First-principles data

crystal & case & theory & remark & result \\
\hline
surface reaction CH3NC(CH)O* + O* ⟶ CH3NC(C)O* + OH* on the Ru(10-11) slab & - & harmonic transition-state theory on RPBE//rev-vdW-DF2 & - & log10 of the forward rate constant in s⁻¹ (200 °C, per site at unit coverages) 0.3; log10 of the forward rate constant in s⁻¹ (300 °C, per site at unit coverages) 2.5; log10 of the forward rate constant in s⁻¹ (400 °C, per site at unit coverages) 4.1; log10 of the backward rate constant in s⁻¹ (300 °C, per site at unit coverages) 4.1 \\
the reaction MoCpN* → Mo(Cp)* + N* on Mo(111) & - & harmonic transition-state theory on optB88-vdW//rev-vdW-DF2 & the same calculation in rev-vdW-DF2 missed its lab check on barriers & log10 of the forward rate constant in s⁻¹ (200 °C) 4.4; log10 of the forward rate constant in s⁻¹ (300 °C) 5.9; log10 of the forward rate constant in s⁻¹ (400 °C) 7.0; log10 of the backward rate constant in s⁻¹ (300 °C, per site at unit coverages) 2.6 \\
the reaction TiCpCl2* → TiCpCl* + Cl* on Si-terminated C54-TiSi2(111) & - & harmonic transition-state theory on rev-vdW-DF2 & this method missed its lab check on barriers & log10 of the forward rate constant in s⁻¹ (200 °C) 10.4; log10 of the forward rate constant in s⁻¹ (300 °C) 10.7; log10 of the forward rate constant in s⁻¹ (400 °C) 11.0; log10 of the backward rate constant in s⁻¹ (300 °C, per site at unit coverages) 10.2 \\
elementary step AlH2(N(CH3)3)* → AlH(N(CH3)3)* + H* over the Ir(111) slab & - & harmonic transition-state theory on r²SCAN+rVV10//rev-vdW-DF2 & the same calculation in rev-vdW-DF2 missed its lab check on barriers & log10 of the forward rate constant in s⁻¹ (200 °C) 11.9; log10 of the forward rate constant in s⁻¹ (300 °C) 12.2; log10 of the forward rate constant in s⁻¹ (400 °C) 12.3 \\
breakdown of CCCC already adsorbed on Ni/Si-terminated NiSi(111) into CCC* and adsorbed C & - & harmonic transition-state theory on r²SCAN+rVV10//rev-vdW-DF2 & the same calculation in rev-vdW-DF2 missed its lab check on barriers; the saddle has no imaginary mode on a rigid slab; the surface itself rearranges; the barrier may be too low, as DFT didn't follow the whole path; the barrier may be far too high, as the path may not begin at the reactant's lowest pose & log10 of the forward rate constant in s⁻¹ (200 °C) -3.8; log10 of the forward rate constant in s⁻¹ (300 °C) -0.8; log10 of the forward rate constant in s⁻¹ (400 °C) 1.2 \\
AlH(Me-amd)* decomposition to AlH* and Me-amd* on Ni(111) & Me-amd: N,N'-dimethylacetamidinate & harmonic transition-state theory on optB88-vdW//rev-vdW-DF2 & the same calculation in rev-vdW-DF2 missed its lab check on barriers & log10 of the forward rate constant in s⁻¹ (200 °C) 9.9; log10 of the forward rate constant in s⁻¹ (300 °C) 10.7; log10 of the forward rate constant in s⁻¹ (400 °C) 11.2; log10 of the backward rate constant in s⁻¹ (300 °C, per site at unit coverages) 11.8 \\
CH3CH* → CH3* + CH* on N/Ti-terminated TiN(100) & - & harmonic transition-state theory on RPBE//rev-vdW-DF2 & - & log10 of the forward rate constant in s⁻¹ (200 °C) -0.4; log10 of the forward rate constant in s⁻¹ (300 °C) 2.0; log10 of the forward rate constant in s⁻¹ (400 °C) 3.8; log10 of the backward rate constant in s⁻¹ (300 °C, per site at unit coverages) 4.5 \\
surface reaction CH2CC* + O* ⟶ CHCC* + OH* on the Rh(211) slab & - & harmonic transition-state theory on RPBE//rev-vdW-DF2 & - & log10 of the forward rate constant in s⁻¹ (200 °C, per site at unit coverages) -2.0; log10 of the forward rate constant in s⁻¹ (300 °C, per site at unit coverages) 0.6; log10 of the forward rate constant in s⁻¹ (400 °C, per site at unit coverages) 2.5; log10 of the backward rate constant in s⁻¹ (300 °C, per site at unit coverages) 2.0 \\
elementary step cyclo[C(CH2)CHCHCHCH]* → cyclo[C(CH2)CCHCHCH]* + H* on the Al/Sc-terminated Al3Sc(111) surface & - & harmonic transition-state theory on r²SCAN+rVV10//rev-vdW-DF2 & the same calculation in rev-vdW-DF2 missed its lab check on barriers & log10 of the forward rate constant in s⁻¹ (200 °C) -1.3; log10 of the forward rate constant in s⁻¹ (300 °C) 1.2; log10 of the forward rate constant in s⁻¹ (400 °C) 3.0; log10 of the backward rate constant in s⁻¹ (300 °C, per site at unit coverages) 0.5; log10 of the reaction probability per collision from the gas (300 °C) 0.0 \\
the reaction Ru(CH3)F4* + H* → RuF4* + CH4* on Al-terminated RuAl(100) & - & harmonic transition-state theory on r²SCAN+rVV10//rev-vdW-DF2 & the same calculation in rev-vdW-DF2 missed its lab check on barriers; the saddle is only one stage's, and another may be higher; a much lower path may exist; DFT didn't follow the whole path & log10 of the forward rate constant in s⁻¹ (200 °C, per site at unit coverages) -1.3; log10 of the forward rate constant in s⁻¹ (300 °C, per site at unit coverages) 1.2; log10 of the forward rate constant in s⁻¹ (400 °C, per site at unit coverages) 2.9; log10 of the backward rate constant in s⁻¹ (300 °C, per site at unit coverages) -4.7 \\
reaction MoCl5* + Si* → MoCl4* + SiCl* on Si-terminated tetragonal MoSi2(112) precovered with 16.9 Si per nm² & 1.24 nm² cell & harmonic transition-state theory on r²SCAN+rVV10//rev-vdW-DF2 & the same calculation in rev-vdW-DF2 missed its lab check on clean surfaces' barriers; the surface itself rearranges; the layer rearranges into a lower form than its reference; the layer has a lower arrangement that the search missed; may be too fast, as any rise to the separated fragments isn't counted & log10 of the forward rate constant in s⁻¹ (200 °C, per site at unit coverages) 2.1; log10 of the forward rate constant in s⁻¹ (300 °C, per site at unit coverages) 3.9; log10 of the forward rate constant in s⁻¹ (400 °C, per site at unit coverages) 5.2 \\
CH3NCH2(ads) → CH3NCH(ads) + H(ads) on Si-terminated Mo3Si(110) & - & harmonic transition-state theory on RPBE//rev-vdW-DF2 & - & log10 of the forward rate constant in s⁻¹ (200 °C) 7.2; log10 of the forward rate constant in s⁻¹ (300 °C) 8.3; log10 of the forward rate constant in s⁻¹ (400 °C) 9.2; log10 of the backward rate constant in s⁻¹ (300 °C, per site at unit coverages) 11.2; log10 of the reaction probability per collision from the gas (300 °C) -4.4 \\